Formula  Symmetry  System  Method  Remark  Result
isolated neutral Mo–Os diatomic system  -  lowest-energy electronic solution found, head-on encounter, energy as E_CM  scalar-relativistic MP2  not checked against measurements; less sure, as one determinant describes the pair poorly  turning-point distance for a collision energy of 300 eV 0.944 Å
In-Zn-O in the amorphous phase (In:Zn at. ratio 1:1)  -  Zn atom (bonded to 4 O; 3.38 Å from the defect) at interstitial H (charge -1; as a hydroxyl; nearest metals Zn at 2.3 Å, In at 2.5 Å, In at 2.6 Å, In at 2.8 Å and In at 2.8 Å)  HSE06 on r2SCAN geometries  such values missed their lab check; a learned potential made the glass; metals trap two of the electrons, and in HSE06 such forms are almost never as stable as charge +1; includes a lasting rearrangement of the glass  nuclear quadrupole coupling constant C_Q of ⁶⁷Zn 27.6 MHz
clean W(110) surface  -  MoCl5 adsorbed on a full inhibitor layer of trimethoxy(phenyl)silane (bound by SiPh(OMe)3 → SiC9H13O3* + ½ H2; 1.3 per nm²), cell footprint 1.48 nm²  optB88-vdW//r2SCAN+rVV10  not checked against measurements  energy of molecular adsorption, with negative values meaning bound -3.24 eV
amorphous CoAl (a-CoAl)  -  melt-quenched, begun with parallel moments  LDA on PBEsol geometries  a learned potential made the glass  N(E_F) 0.91 states/(eV atom); energy above the Pm-3m crystal 0.365 eV/atom
CaF2-type NiSi2  -  sulfur incorporated on the nickel sublattice  DFT (PBEsol)  not checked against measurements  Ω_rel 11.2 Å³; slope of the defect formation energy versus biaxial strain in the (001) plane (tensile positive) -64 meV/%; strain derivative of the defect formation energy under uniaxial tension along [100] -19 meV/%
orthorhombic Ca2MgPd2  Immm  (100) surface orientation, in-plane transport direction orthogonal to [010], no grain boundaries, purely diffuse surface scattering  r2SCAN + a Boltzmann size-effect model  not checked against measurements; its bulk resistivity comes from a calculation that missed its lab check  resistivity of a 5 nm wide square wire at 295 K 31.1 μΩ·cm; resistivity of a 10 nm wide square wire at 295 K 20.3 μΩ·cm; resistivity of a 20 nm wide square wire at 295 K 14.5 μΩ·cm
SiO2/Si(001) (model 2)  -  Si dangling bond (backed by three Si, a model of the Pb1 centre) near the interface, 1.1 Å into the Si from interface 2, total charge 0, reaction: Si-H → H in one of that atom's back bonds  r2SCAN + transition-state theory with a kT/h prefactor  one path at one site in one model; the bonds that change differ from those named; an end point may not be fully relaxed; more than one step, with one saddle converged; the same calculation in HSE06 missed its lab check  log10 of the forward rate constant (s⁻¹) from the ZPE-corrected barrier at 125 °C -9.8; log10 of the forward rate constant (s⁻¹) from the ZPE-corrected barrier at 400 °C -0.3
adsorbed Si atom on C40 TaSi2(10-11) with Si termination  -  most stable rearrangement of the surface atoms found with 1×1 periodicity  RPBE  the same calculation in r2SCAN missed its lab check on pure metals' adatoms  diffusion barrier E_m along [010] 0.49 eV; diffusion activation energy Q = E_f + E_m along [010], stoichiometric crystal at 300 °C 0.67 eV; hopping barrier across [010] 0.58 eV; ΔE_f + ΔE_m for diffusive transport perpendicular to [010], stoichiometric crystal at 300 °C 0.76 eV
cubic Al  Fm-3m  substitutional tellurium atom  r2SCAN + defect scattering theory  -  specific residual resistivity (dilute limit) 2.40 μΩ cm per at.%
AbA BcB-stacked MoSe2 bilayer at 0° twist  -  under a normal load of 8 GPa, stacking sequence read from the bottom, uppercase = anion  DFT-LDA  not checked against measurements  interlayer spacing d (between the facing atomic planes) 2.577 Å; Δφ (electrostatic potential in vacuum, above minus below) -140.5 mV; interlayer shear frequency ω_S in the rigid-layer model 36.8 cm-1; interlayer breathing mode frequency in the rigid-layer approximation 61.9 cm-1; E_VB(K) − E_(VB−1)(K) 173 meV; ΔV (electrostatic potential averaged over atomic sites, top layer − bottom layer) -132.4 mV
the 180° domain wall on (31-40) in wurtzite BeO  -  an IDB* with a kink every 3½ cells, whose step moves those kinks, at +2% biaxial strain across the polar axis  r2SCAN+rVV10  this method missed its lab check  domain-wall expansion (wall-normal) 3 pm
the reaction cyclo[CH2CH2CHCHCH]* → CpH* + H* on Ir(211)  -  -  RPBE//rev-vdW-DF2  not checked against measurements  Δ_rE for separately adsorbed species -0.69 eV